Simulation summary

MACE-MPA-0 (machine-learned potential) run on Nb₂O₈W (Cm, no. 8) (remark: without LO-TO splitting) finished: top zone-centre optical mode = 882 1/cm
rVV10 run on HfPt₂Se₆ (R3̄, no. 148) (remark: without LO-TO splitting) finished: top zone-centre optical mode = 212 1/cm